DFT results

At the r²SCAN level, an O vacancy occupied by a single H atom in a-SnO₂ (q = -1, H–Sn = 1.72 Å, nearest O at 2.41 Å from H) (remark: a learned potential made the glass; this method's wavenumbers just missed their lab check) shows a highest harmonic wavenumber of H of 1827 cm-1 and a Bader charge of H of -0.36 e.